Computed values

Ir2Co4PtGeSi4 (I4mm) by MACE-MPA-0 (machine-learned potential) => ΔHf -0.39 eV atom⁻¹
Fe2Rh5Si (No. 55) by GGA-PBEsol => ΔHf -0.29 eV atom⁻¹
Ru6In5P (No. 71) by SG4 (remark: doubtful: it includes the strain energy of another functional's geometry) => ΔHf -0.01 eV atom⁻¹
Hf4CrC2N3 (No. 107) by OFR2 (remark: not the ground state; doubtful: the cell isn't fully relaxed) => ΔHf -1.33 eV atom⁻¹
Cr5Co3 (No. 65) by rVV10 (remark: doubtful: it includes the strain energy of another functional's geometry) => ΔHf 0.11 eV atom⁻¹
PbZnS2 (I-42d) by GGA-PBEsol => ΔHf -0.53 eV atom⁻¹
ZrTi3B2 (No. 1), P1 order with 41% unlike pairs by GGA-PBEsol => ΔHf -0.51 eV atom⁻¹
HgGaSbSe (R3m) by GGA-PBEsol => ΔHf -0.20 eV atom⁻¹
TaTi3C2Si2 (Pmm2) by MACE-MPA-0 (machine-learned potential) => ΔHf -0.30 eV atom⁻¹
V2MnPd9 (No. 123) by GGA-PBEsol => ΔHf -0.25 eV atom⁻¹
Cr8Os (No. 139) by PET-OMat-S (machine-learned potential) => ΔHf 0.03 eV atom⁻¹
HfTiTa2Si4 (Pmmm) by rMS-RPBEl (remark: doubtful: it includes the strain energy of another functional's geometry) => ΔHf -0.33 eV atom⁻¹
BaPbUCoO6 (No. 129) by r²SCAN => ΔHf -2.44 eV atom⁻¹
NbSCl2 (No. 5) by rev-vdW-DF2 => ΔHf -1.23 eV atom⁻¹
Co3Ga2Zn2 (No. 166) by PET-OMat-S (machine-learned potential) => ΔHf -0.09 eV atom⁻¹
Mo2Co3 (No. 166) by r²SCAN => ΔHf 0.18 eV atom⁻¹
SnZnSe2 (P3m1) by r²SCAN (remark: doubtful: it includes the strain energy of another functional's geometry) => ΔHf -0.50 eV atom⁻¹
MoCr4Mg (No. 216) by optPBE-vdW => ΔHf 0.15 eV atom⁻¹
CdGa2HfO6 (No. 187) by SevenNet-0 (machine-learned potential) => ΔHf -1.78 eV atom⁻¹
Tl8Al (No. 139) by mBEEF => ΔHf 0.09 eV atom⁻¹
VNiGe (No. 187) by GGA-PBEsol => ΔHf -0.32 eV atom⁻¹
BaPtO3 (barium platinate) (No. 63) by MACE-MPA-0+D3(BJ) (machine-learned potential) => ΔHf -1.59 eV atom⁻¹
TiSn2 (No. 70) by r²SCAN => ΔHf -0.22 eV atom⁻¹
GeSn3TeSe3 (No. 71) by r²SCAN => ΔHf -0.29 eV atom⁻¹